{"formula": "PbMgSb4O12", "sg": "P-31m", "xc": "AM05", "computed smallest direct gap [eV]": 2.586}
{"formula": "SnHfO4", "sg": "No. 65", "xc": "AM05", "computed smallest direct gap [eV]": 2.259}